crystal, space group, theory, shear modulus G [GPa], Young's modulus [GPa]
BaMg2Pb2, P4/nmm, r2SCAN, 22, 56
wurtzite MgS, -, r2SCAN, 21, 56
ZrFeF6, #148, r2SCAN, 14, 27
cubic TiO, -, r2SCAN, 71, 189